First-principles data

crystal; case; method; remark; result
elementary step *Al(CH3)3 + *RhCl(PF3)2 → *Al(CH3)3Cl + *Rh(PF3)2 on the Rh(100) surface; -; r²SCAN+rVV10//rev-vdW-DF2; "this method puts whole depositions too far uphill; a bond is so stretched that an adsorbate may be little more than its pieces; a ligand is bound by another atom than usual"; reaction energy relative to isolated adsorbed species, without coadsorbate interactions 1.25 eV
glassy WO3; reaction W-O + HCl → W-Cl + H-O of one molecule with one W-O bond, representative W–O bond, 1.69 Å long, attacked W 5-coordinated by O, leaving O 1-coordinated by W; r²SCAN on r²SCAN+rVV10 geometries; "the same calculation in r2SCAN+rVV10 missed its lab check on reaction energies; a learned potential made the glass; its cells are open ones, with large voids; the search is unsure in glasses with a metal; the attacked bond doesn't fully break"; E(product) − E(empty glass) − E(free molecule) 0.07 eV
reaction NiCl* + H* → Ni* + HCl* on Ni/Si-terminated NiSi(010) (axes b < a < c); -; rev-vdW-DF2; this method puts whole depositions too far uphill; reaction energy relative to isolated adsorbed species, without coadsorbate interactions 1.39 eV
reaction Co(iPr-dad)2* → Co(iPr-dad)* + iPr-dad* on Co/Si-terminated CoSi2(110); iPr-dad: 1,4-diisopropyl-1,4-diazabutadiene; r²SCAN+rVV10//rev-vdW-DF2; this method puts whole depositions too far uphill; reaction energy relative to isolated adsorbed species, without coadsorbate interactions -4.28 eV
chlorinated α-Al2O3(0001), with 5.1 terminal Cl and 5.1 bridging OH per nm²; reaction O-H* + InMe3 → O-InMe2* + CH4 (first ligand exchange), 1.37 nm² cell; RPBE//r²SCAN+rVV10; not checked against measurements; reaction energy with reactants and products at infinite separation 0.28 eV
reaction Al(iPr-amd)(C2H5)2* → Al(iPr-amd)(C2H5)* + C2H5* on Al-terminated NiAl(100); iPr-amd: N,N'-diisopropylacetamidinate; RPBE//rev-vdW-DF2; "this method puts whole depositions too far uphill; a bond is so stretched that an adsorbate may be little more than its pieces"; reaction energy relative to isolated adsorbed species, without coadsorbate interactions -1.28 eV
amorphous As2Se3; reaction As-As + HCl → As-Cl + H-As of one molecule with one As-As bond, at one 2.52 Å bond picked as typical, with the attacked As bonded to 2 Se and 1 As, and the leaving As to 2 Se and 1 As at angles of 93° and 106° to the bond; rev-vdW-DF2 on r²SCAN+rVV10 geometries; "the same calculation in r2SCAN+rVV10 missed its lab check on reaction energies; a learned potential made the glass"; E(product) − E(empty glass) − E(free molecule) 0.10 eV
the reaction HCHO* → CH2* + O* on Ru(0001) precovered with 5.9 Cl per nm²; 1.02 nm² cell; rev-vdW-DF2; not checked against measurements; reaction energy relative to isolated adsorbed species, without coadsorbate interactions -0.90 eV
silicon oxycarbide (amorphous, 9 at% C, 0 at% H, model formula Si42C10O64); reaction Si-O + HBr → Si-Br + H-O of one molecule with one Si-O bond, scissile bond of 1.65 Å chosen to give a low-energy transition structure, attacked Si center bearing 3 O and 1 C, departing O 2-fold coordinated by Si with a bond angle of 92°; r²SCAN+rVV10; "this method missed its lab check on reaction energies; the glass is a bond-switching model"; E(product) − E(empty glass) − E(free molecule) -0.29 eV
W(110) with 0.9 Cl per nm² on its terrace; etch step *WO + *Cl → WOCl(g) (the W is an adatom, and takes Cl from the terrace), 1.13 nm² cell; RPBE//r²SCAN+rVV10; not checked against measurements; energy change of the surface reaction up to the adsorbed products, without desorption -0.70 eV
5-coordinate surface site on α-AlF3(01-12); ligand transfer F* + Al(C2H5)3 → C2H5* + AlF(C2H5)2, which hands C2H5 to a top Al atom (originally bonded to 5 F), 1.92 nm² surface cell; HSE06-D3(BJ)//r²SCAN+rVV10; "not checked against measurements; the product has a lower form"; "ΔE (separated reactants → separated products) 1.02 eV; desorption energy of the volatile product 2.22 eV"
the reaction ZrCp2Cl* → ZrCp2* + Cl* on Al-terminated D023-ZrAl3(110); -; RPBE//rev-vdW-DF2; this method puts whole depositions too far uphill; reaction energy relative to isolated adsorbed species, without coadsorbate interactions 0.33 eV